Simulation summary

At the r²SCAN level, a single manganese impurity atom in Pd₃La₇ [P6₃mc] shows a heat of solution of manganese on the palladium sublattice of 0.47 eV, an enthalpy of solution of Mn substituting for Pd at the solubility limit of 0.50 eV and a misfit volume of substitutional manganese on the palladium sublattice of 5.9 Å³.